Compound & System & Method & Remark & Result \\
\hline
bimolecular gas-phase exchange SnH2Cl2 + SiH4 → SnH3Cl + SiH3Cl & - & transition-state theory with Eckart tunneling on r2SCAN-D4//ωB97X-D3(BJ) & not checked against measurements & log10 of the rate constant in cm³ molecule⁻¹ s⁻¹ (100 °C, high-pressure limit) -30.6; log10 of the rate constant in cm³ molecule⁻¹ s⁻¹ (200 °C, high-pressure limit) -26.8; log10 of the rate constant in cm³ molecule⁻¹ s⁻¹ (300 °C, high-pressure limit) -24.4; log10 of the rate constant in cm³ molecule⁻¹ s⁻¹ (400 °C, high-pressure limit) -22.6 \\
the gas-phase oxidative addition PtCl2(CO)2 + H2S → PtH(SH)Cl2(CO)2 & - & transition-state theory with Eckart tunneling on PW6B95-D3(BJ)//ωB97X-D3(BJ) & the same calculation in ωB97M-V missed its lab check on rates; may be far slower at low pressure & log10 of the rate constant in cm³ molecule⁻¹ s⁻¹ (100 °C, high-pressure limit) -35.9; log10 of the rate constant in cm³ molecule⁻¹ s⁻¹ (200 °C, high-pressure limit) -31.1; log10 of the rate constant in cm³ molecule⁻¹ s⁻¹ (300 °C, high-pressure limit) -28.0; log10 of the rate constant in cm³ molecule⁻¹ s⁻¹ (400 °C, high-pressure limit) -25.7 \\
gas-phase CH3OH addition to W((CH3)3CN)2(N(CH3)2)2 forming W((CH3)3CNH)((CH3)3CN)(N(CH3)2)2(CH3O) & - & transition-state theory with Eckart tunneling on PBE0-D3(BJ)//ωB97X-D3(BJ) & not checked against measurements; may be far slower at low pressure & log10 of the rate constant in cm³ molecule⁻¹ s⁻¹ (100 °C, high-pressure limit) -19.9; log10 of the rate constant in cm³ molecule⁻¹ s⁻¹ (200 °C, high-pressure limit) -19.1; log10 of the rate constant in cm³ molecule⁻¹ s⁻¹ (300 °C, high-pressure limit) -18.5; log10 of the rate constant in cm³ molecule⁻¹ s⁻¹ (400 °C, high-pressure limit) -18.0 \\
gas-phase abstraction Sc(acac)3 + H → Sc(CH3C(O)CHC(CH2)O)(acac)2 + H2 & acac: acetylacetonate & transition-state theory with Eckart tunneling on PBE0-D3(BJ)//ωB97X-D3(BJ) & not checked against measurements & log10 of the rate constant in cm³ molecule⁻¹ s⁻¹ (100 °C, high-pressure limit) -12.2; log10 of the rate constant in cm³ molecule⁻¹ s⁻¹ (200 °C, high-pressure limit) -11.8; log10 of the rate constant in cm³ molecule⁻¹ s⁻¹ (300 °C, high-pressure limit) -11.5; log10 of the rate constant in cm³ molecule⁻¹ s⁻¹ (400 °C, high-pressure limit) -11.3 \\
gas-phase protolysis of cyclopentadienylindium(I) with CH3OH to In(CH3O) + CpH & - & transition-state theory with Eckart tunneling on r2SCAN-D4//ωB97X-D3(BJ) & the same calculation in ωB97M-V missed its lab check on rates & log10 of the rate constant in cm³ molecule⁻¹ s⁻¹ (100 °C, high-pressure limit) -19.1; log10 of the rate constant in cm³ molecule⁻¹ s⁻¹ (200 °C, high-pressure limit) -17.9; log10 of the rate constant in cm³ molecule⁻¹ s⁻¹ (300 °C, high-pressure limit) -17.1; log10 of the rate constant in cm³ molecule⁻¹ s⁻¹ (400 °C, high-pressure limit) -16.5 \\
bimolecular gas-phase exchange MoO2I2 + BCl3 → MoO2ClI + BCl2I & - & transition-state theory with Eckart tunneling on PBE0-D3(BJ)//ωB97X-D3(BJ) & not checked against measurements; a lower saddle may exist & log10 of the rate constant in cm³ molecule⁻¹ s⁻¹ (100 °C, high-pressure limit) -23.3; log10 of the rate constant in cm³ molecule⁻¹ s⁻¹ (200 °C, high-pressure limit) -21.5; log10 of the rate constant in cm³ molecule⁻¹ s⁻¹ (300 °C, high-pressure limit) -20.3; log10 of the rate constant in cm³ molecule⁻¹ s⁻¹ (400 °C, high-pressure limit) -19.4 \\
gas-phase ligand exchange Ir(acac)(cod) + AlI3 → Ir(cod)I + Al(acac)I2 & acac: acetylacetonate, cod: 1,5-cyclooctadiene & transition-state theory with Eckart tunneling on PBE0-D3(BJ)//ωB97X-D3(BJ) & not checked against measurements; overstated, as the saddle lies below the reactants; the pair may be trapped as a complex & log10 of the rate constant in cm³ molecule⁻¹ s⁻¹ (100 °C, high-pressure limit) -9.8; log10 of the rate constant in cm³ molecule⁻¹ s⁻¹ (200 °C, high-pressure limit) -9.9; log10 of the rate constant in cm³ molecule⁻¹ s⁻¹ (300 °C, high-pressure limit) -10.6; log10 of the rate constant in cm³ molecule⁻¹ s⁻¹ (400 °C, high-pressure limit) -11.5 \\
gas-phase formation of GeH3OCH2CH3 and H2 from GeH4 and CH3CH2OH by protonolysis & - & transition-state theory with Eckart tunneling on ωB97M-V//ωB97X-D3(BJ) & this method missed its lab check on rates & log10 of the rate constant in cm³ molecule⁻¹ s⁻¹ (100 °C, high-pressure limit) -37.2; log10 of the rate constant in cm³ molecule⁻¹ s⁻¹ (200 °C, high-pressure limit) -32.2; log10 of the rate constant in cm³ molecule⁻¹ s⁻¹ (300 °C, high-pressure limit) -28.8; log10 of the rate constant in cm³ molecule⁻¹ s⁻¹ (400 °C, high-pressure limit) -26.4 \\
bimolecular gas-phase exchange HfI4 + GeH4 → HfHI3 + GeH3I & - & transition-state theory with Eckart tunneling on PW6B95-D3(BJ)//ωB97X-D3(BJ) & not checked against measurements & log10 of the rate constant in cm³ molecule⁻¹ s⁻¹ (100 °C, high-pressure limit) -28.9; log10 of the rate constant in cm³ molecule⁻¹ s⁻¹ (200 °C, high-pressure limit) -25.6; log10 of the rate constant in cm³ molecule⁻¹ s⁻¹ (300 °C, high-pressure limit) -23.4; log10 of the rate constant in cm³ molecule⁻¹ s⁻¹ (400 °C, high-pressure limit) -21.9 \\
bimolecular gas-phase exchange AlF3 + BBr3 → AlBrF2 + BBr2F & - & transition-state theory with Eckart tunneling on r2SCAN-D4//ωB97X-D3(BJ) & not checked against measurements; in ωB97M-V at 300 °C it's limited by collisions, so only an upper bound; overstated, as the saddle lies below the reactants & log10 of the rate constant in cm³ molecule⁻¹ s⁻¹ (100 °C, high-pressure limit) -9.6; log10 of the rate constant in cm³ molecule⁻¹ s⁻¹ (200 °C, high-pressure limit) -9.5; log10 of the rate constant in cm³ molecule⁻¹ s⁻¹ (300 °C, high-pressure limit) -9.5; log10 of the rate constant in cm³ molecule⁻¹ s⁻¹ (400 °C, high-pressure limit) -9.5 \\
gas-phase formation of Si(OH)4 and HCl from SiCl(OH)3 and H2O by protonolysis & - & transition-state theory with Eckart tunneling on ωB97M-V//ωB97X-D3(BJ) & this method missed its lab check on rates; part of the path wasn't followed, so the barrier may be higher & log10 of the rate constant in cm³ molecule⁻¹ s⁻¹ (100 °C, high-pressure limit) -21.4; log10 of the rate constant in cm³ molecule⁻¹ s⁻¹ (200 °C, high-pressure limit) -19.9; log10 of the rate constant in cm³ molecule⁻¹ s⁻¹ (300 °C, high-pressure limit) -18.9; log10 of the rate constant in cm³ molecule⁻¹ s⁻¹ (400 °C, high-pressure limit) -18.2 \\
reaction of ReCl5 with SiHCl3 to form Re(SiCl3)Cl4 and HCl in the gas phase & - & transition-state theory with Eckart tunneling on PBE0-D3(BJ)//ωB97X-D3(BJ) & not checked against measurements; strong spin-orbit coupling is left out & log10 of the rate constant in cm³ molecule⁻¹ s⁻¹ (100 °C, high-pressure limit) -29.6; log10 of the rate constant in cm³ molecule⁻¹ s⁻¹ (200 °C, high-pressure limit) -26.4; log10 of the rate constant in cm³ molecule⁻¹ s⁻¹ (300 °C, high-pressure limit) -24.4; log10 of the rate constant in cm³ molecule⁻¹ s⁻¹ (400 °C, high-pressure limit) -22.9 \\
the gas-phase protolysis NbCl5 + PH3 → Nb(PH2)Cl4 + HCl & - & transition-state theory with Eckart tunneling on PW6B95-D3(BJ)//ωB97X-D3(BJ) & the same calculation in ωB97M-V missed its lab check on rates & log10 of the rate constant in cm³ molecule⁻¹ s⁻¹ (100 °C, high-pressure limit) -25.0; log10 of the rate constant in cm³ molecule⁻¹ s⁻¹ (200 °C, high-pressure limit) -22.5; log10 of the rate constant in cm³ molecule⁻¹ s⁻¹ (300 °C, high-pressure limit) -20.8; log10 of the rate constant in cm³ molecule⁻¹ s⁻¹ (400 °C, high-pressure limit) -19.6 \\
gas-phase oxidative addition IrCp + H2O → IrHCp(OH) & - & transition-state theory with Eckart tunneling on r2SCAN-D4//ωB97X-D3(BJ) & the same calculation in ωB97M-V missed its lab check on rates; needs a change of spin, so may be far slower; another path, which needs no crossing of spins, may set the rate; overstated, as the saddle lies below the reactants; may be far slower at low pressure; strong spin-orbit coupling is left out & log10 of the rate constant in cm³ molecule⁻¹ s⁻¹ (100 °C, singlet path, high-pressure limit) -9.3; log10 of the rate constant in cm³ molecule⁻¹ s⁻¹ (200 °C, singlet path, high-pressure limit) -9.2; log10 of the rate constant in cm³ molecule⁻¹ s⁻¹ (300 °C, singlet path, high-pressure limit) -9.2; log10 of the rate constant in cm³ molecule⁻¹ s⁻¹ (400 °C, singlet path, high-pressure limit) -9.2 \\
gas-phase formation of GeH3OC(CH3)(O) and H2 from GeH4 and CH3C(O)OH by protonolysis & - & transition-state theory with Eckart tunneling on PW6B95-D3(BJ)//ωB97X-D3(BJ) & the same calculation in ωB97M-V missed its lab check on rates & log10 of the rate constant in cm³ molecule⁻¹ s⁻¹ (100 °C, high-pressure limit) -33.6; log10 of the rate constant in cm³ molecule⁻¹ s⁻¹ (200 °C, high-pressure limit) -29.3; log10 of the rate constant in cm³ molecule⁻¹ s⁻¹ (300 °C, high-pressure limit) -26.4; log10 of the rate constant in cm³ molecule⁻¹ s⁻¹ (400 °C, high-pressure limit) -24.4 \\
the gas-phase ligand exchange SiH2(OCH3)2 + BH3 → SiH3OCH3 + BH2OCH3 & - & transition-state theory with Eckart tunneling on PW6B95-D3(BJ)//ωB97X-D3(BJ) & not checked against measurements; overstated, as the saddle lies below the reactants & log10 of the rate constant in cm³ molecule⁻¹ s⁻¹ (100 °C, high-pressure limit) -11.3; log10 of the rate constant in cm³ molecule⁻¹ s⁻¹ (200 °C, high-pressure limit) -11.9; log10 of the rate constant in cm³ molecule⁻¹ s⁻¹ (300 °C, high-pressure limit) -12.2; log10 of the rate constant in cm³ molecule⁻¹ s⁻¹ (400 °C, high-pressure limit) -12.4 \\
gas-phase formation of AlClF2 and CH4 from Al(CH3)ClF and HF by protonolysis & - & transition-state theory with Eckart tunneling on CCSD(T)//ωB97X-D3(BJ) & the same calculation in ωB97M-V missed its lab check on rates; overstated, as the saddle lies below the reactants & log10 of the rate constant in cm³ molecule⁻¹ s⁻¹ (100 °C, high-pressure limit) -11.7; log10 of the rate constant in cm³ molecule⁻¹ s⁻¹ (200 °C, high-pressure limit) -12.0; log10 of the rate constant in cm³ molecule⁻¹ s⁻¹ (300 °C, high-pressure limit) -12.2; log10 of the rate constant in cm³ molecule⁻¹ s⁻¹ (400 °C, high-pressure limit) -12.3 \\
gas-phase protolysis Ti(CH3CH(CH3)O)4 + HCl → Ti(CH3CH(CH3)O)3Cl + CH3CH(CH3)OH & - & transition-state theory with Eckart tunneling on PW6B95-D3(BJ)//ωB97X-D3(BJ) & the same calculation in ωB97M-V missed its lab check on rates; overstated, as the saddle lies below the reactants & log10 of the rate constant in cm³ molecule⁻¹ s⁻¹ (100 °C, high-pressure limit) -10.6; log10 of the rate constant in cm³ molecule⁻¹ s⁻¹ (200 °C, high-pressure limit) -11.3; log10 of the rate constant in cm³ molecule⁻¹ s⁻¹ (300 °C, high-pressure limit) -11.7; log10 of the rate constant in cm³ molecule⁻¹ s⁻¹ (400 °C, high-pressure limit) -12.0 \\
the gas-phase reaction Si(CH3)3(N(CH3)2) + SiCl(OSiH3)3 → SiCl(CH3)3 + Si(OSiH3)3(N(CH3)2) & second reactant: a molecular model of a chloride; surface modeled: silica & transition-state theory with Eckart tunneling on r2SCAN-D4//ωB97X-D3(BJ) & not checked against measurements; part of the path wasn't followed, so the barrier may be higher & log10 of the rate constant in cm³ molecule⁻¹ s⁻¹ (100 °C, high-pressure limit) -33.4; log10 of the rate constant in cm³ molecule⁻¹ s⁻¹ (200 °C, high-pressure limit) -30.2; log10 of the rate constant in cm³ molecule⁻¹ s⁻¹ (300 °C, high-pressure limit) -28.1; log10 of the rate constant in cm³ molecule⁻¹ s⁻¹ (400 °C, high-pressure limit) -26.6 \\
gas-phase reaction Mo(N(CH3)2)4 + CH3 → Mo(CH3NCH2)(N(CH3)2)3 + CH4 & - & transition-state theory with Eckart tunneling on PW6B95-D3(BJ)//ωB97X-D3(BJ) & not checked against measurements; overstated, as the saddle lies below the reactants & log10 of the rate constant in cm³ molecule⁻¹ s⁻¹ (100 °C, high-pressure limit) -14.1; log10 of the rate constant in cm³ molecule⁻¹ s⁻¹ (200 °C, high-pressure limit) -14.1; log10 of the rate constant in cm³ molecule⁻¹ s⁻¹ (300 °C, high-pressure limit) -14.1; log10 of the rate constant in cm³ molecule⁻¹ s⁻¹ (400 °C, high-pressure limit) -14.0 \\
bimolecular gas-phase exchange AlHF2 + SiH4 → AlH2F + SiH3F & - & transition-state theory with Eckart tunneling on r2SCAN-D4//ωB97X-D3(BJ) & not checked against measurements & log10 of the rate constant in cm³ molecule⁻¹ s⁻¹ (100 °C, high-pressure limit) -19.3; log10 of the rate constant in cm³ molecule⁻¹ s⁻¹ (200 °C, high-pressure limit) -18.0; log10 of the rate constant in cm³ molecule⁻¹ s⁻¹ (300 °C, high-pressure limit) -17.1; log10 of the rate constant in cm³ molecule⁻¹ s⁻¹ (400 °C, high-pressure limit) -16.4 \\
O-atom transfer MoBr4(g) + N2O(g) → MoOBr4(g) + N2(g) & - & transition-state theory with Eckart tunneling on PW6B95-D3(BJ)//ωB97X-D3(BJ) & the same calculation in ωB97M-V missed its lab check on rates; spin-contaminated; needs a change of spin, so may be far slower; a path in another spin may be far faster; a far lower saddle may exist & log10 of the rate constant in cm³ molecule⁻¹ s⁻¹ (100 °C, singlet path, high-pressure limit) -32.2; log10 of the rate constant in cm³ molecule⁻¹ s⁻¹ (200 °C, singlet path, high-pressure limit) -28.2; log10 of the rate constant in cm³ molecule⁻¹ s⁻¹ (300 °C, singlet path, high-pressure limit) -25.6; log10 of the rate constant in cm³ molecule⁻¹ s⁻¹ (400 °C, singlet path, high-pressure limit) -23.6 \\
reaction of InF3 with SiH2Cl2 to form In(SiHCl2)F2 and HF in the gas phase & - & transition-state theory with Eckart tunneling on r2SCAN-D4//ωB97X-D3(BJ) & not checked against measurements & log10 of the rate constant in cm³ molecule⁻¹ s⁻¹ (100 °C, high-pressure limit) -23.9; log10 of the rate constant in cm³ molecule⁻¹ s⁻¹ (200 °C, high-pressure limit) -21.8; log10 of the rate constant in cm³ molecule⁻¹ s⁻¹ (300 °C, high-pressure limit) -20.4; log10 of the rate constant in cm³ molecule⁻¹ s⁻¹ (400 °C, high-pressure limit) -19.4 \\
reaction of NiCl2 with SiHCl3 to form Ni(SiCl3)Cl and HCl in the gas phase & - & transition-state theory with Eckart tunneling on CCSD(T)//ωB97X-D3(BJ) (ωB97X-V for some structures) & not checked against measurements; a large T1 diagnostic; needs a change of spin, so may be far slower; another path, which needs no crossing of spins, may set the rate; its basis overbinds saddles with such heavy atoms, so the barrier is probably too low & log10 of the rate constant in cm³ molecule⁻¹ s⁻¹ (100 °C, singlet path, high-pressure limit) -18.9; log10 of the rate constant in cm³ molecule⁻¹ s⁻¹ (200 °C, singlet path, high-pressure limit) -17.7; log10 of the rate constant in cm³ molecule⁻¹ s⁻¹ (300 °C, singlet path, high-pressure limit) -16.9; log10 of the rate constant in cm³ molecule⁻¹ s⁻¹ (400 °C, singlet path, high-pressure limit) -16.4 \\
homogeneous gas reaction Si(CH3)4 + Cl → Si(CH2)(CH3)3 + HCl (abstraction by Cl) & - & transition-state theory with Eckart tunneling on PBE0-D3(BJ)//ωB97X-D3(BJ) & - & log10 of the rate constant in cm³ molecule⁻¹ s⁻¹ (100 °C, high-pressure limit) -9.4; log10 of the rate constant in cm³ molecule⁻¹ s⁻¹ (200 °C, high-pressure limit) -9.3; log10 of the rate constant in cm³ molecule⁻¹ s⁻¹ (300 °C, high-pressure limit) -9.3; log10 of the rate constant in cm³ molecule⁻¹ s⁻¹ (400 °C, high-pressure limit) -9.3 \\
bimolecular gas-phase exchange AlH(CH3)2 + SiH4 → AlH2(CH3) + SiH3CH3 & - & transition-state theory with Eckart tunneling on PW6B95-D3(BJ)//ωB97X-D3(BJ) & not checked against measurements & log10 of the rate constant in cm³ molecule⁻¹ s⁻¹ (100 °C, high-pressure limit) -26.1; log10 of the rate constant in cm³ molecule⁻¹ s⁻¹ (200 °C, high-pressure limit) -23.5; log10 of the rate constant in cm³ molecule⁻¹ s⁻¹ (300 °C, high-pressure limit) -21.7; log10 of the rate constant in cm³ molecule⁻¹ s⁻¹ (400 °C, high-pressure limit) -20.5 \\
gas-phase formation of SiBr3OC(CH3)(O) and HBr from SiBr4 and CH3C(O)OH by protonolysis & - & transition-state theory with Eckart tunneling on ωB97M-V//ωB97X-D3(BJ) & this method missed its lab check on rates; part of the path wasn't followed, so the barrier may be higher & log10 of the rate constant in cm³ molecule⁻¹ s⁻¹ (100 °C, high-pressure limit) -23.0; log10 of the rate constant in cm³ molecule⁻¹ s⁻¹ (200 °C, high-pressure limit) -21.3; log10 of the rate constant in cm³ molecule⁻¹ s⁻¹ (300 °C, high-pressure limit) -20.2; log10 of the rate constant in cm³ molecule⁻¹ s⁻¹ (400 °C, high-pressure limit) -19.4 \\
gas-phase formation of Pt(HCOO)F5 and HF from PtF6 and HCOOH by protonolysis & - & transition-state theory with Eckart tunneling on PW6B95-D3(BJ)//ωB97X-D3(BJ) & the same calculation in ωB97M-V missed its lab check on rates; overstated, as the saddle lies below the reactants; strong spin-orbit coupling is left out & log10 of the rate constant in cm³ molecule⁻¹ s⁻¹ (100 °C, high-pressure limit) -12.9; log10 of the rate constant in cm³ molecule⁻¹ s⁻¹ (200 °C, high-pressure limit) -12.8; log10 of the rate constant in cm³ molecule⁻¹ s⁻¹ (300 °C, high-pressure limit) -12.7; log10 of the rate constant in cm³ molecule⁻¹ s⁻¹ (400 °C, high-pressure limit) -12.5 \\
gas-phase formation of Hf(OH)4 and HCl from Hf(OH)3Cl and H2O by protonolysis & - & transition-state theory with Eckart tunneling on r2SCAN-D4//ωB97X-D3(BJ) & the same calculation in ωB97M-V missed its lab check on rates & log10 of the rate constant in cm³ molecule⁻¹ s⁻¹ (100 °C, high-pressure limit) -15.2; log10 of the rate constant in cm³ molecule⁻¹ s⁻¹ (200 °C, high-pressure limit) -14.7; log10 of the rate constant in cm³ molecule⁻¹ s⁻¹ (300 °C, high-pressure limit) -14.4; log10 of the rate constant in cm³ molecule⁻¹ s⁻¹ (400 °C, high-pressure limit) -14.1 \\
the gas-phase protolysis BBr(OH)2 + H2O → B(OH)3 + HBr & - & transition-state theory with Eckart tunneling on r2SCAN-D4//ωB97X-D3(BJ) & the same calculation in ωB97M-V missed its lab check on rates & log10 of the rate constant in cm³ molecule⁻¹ s⁻¹ (100 °C, high-pressure limit) -16.7; log10 of the rate constant in cm³ molecule⁻¹ s⁻¹ (200 °C, high-pressure limit) -16.0; log10 of the rate constant in cm³ molecule⁻¹ s⁻¹ (300 °C, high-pressure limit) -15.4; log10 of the rate constant in cm³ molecule⁻¹ s⁻¹ (400 °C, high-pressure limit) -15.0 \\
gas-phase formation of Mo(HCOO)I3 and HI from MoI4 and HCOOH by protonolysis & - & transition-state theory with Eckart tunneling on ωB97M-V//ωB97X-D3(BJ) & this method missed its lab check on rates & log10 of the rate constant in cm³ molecule⁻¹ s⁻¹ (100 °C, high-pressure limit) -18.6; log10 of the rate constant in cm³ molecule⁻¹ s⁻¹ (200 °C, high-pressure limit) -17.6; log10 of the rate constant in cm³ molecule⁻¹ s⁻¹ (300 °C, high-pressure limit) -16.9; log10 of the rate constant in cm³ molecule⁻¹ s⁻¹ (400 °C, high-pressure limit) -16.3 \\
the gas-phase ligand exchange Rh(hfac)(CO)2 + BH3 → RhH(CO)2 + BH2OC(CF3)(CHC(CF3)(O)) & hfac: hexafluoroacetylacetonate & transition-state theory with Eckart tunneling on ωB97M-V//ωB97X-D3(BJ) & not checked against measurements; one step's saddle wasn't found in DFT; overstated, as the saddle lies below the reactants & log10 of the rate constant in cm³ molecule⁻¹ s⁻¹ (100 °C, high-pressure limit) -10.0; log10 of the rate constant in cm³ molecule⁻¹ s⁻¹ (200 °C, high-pressure limit) -10.7; log10 of the rate constant in cm³ molecule⁻¹ s⁻¹ (300 °C, high-pressure limit) -11.2; log10 of the rate constant in cm³ molecule⁻¹ s⁻¹ (400 °C, high-pressure limit) -11.5 \\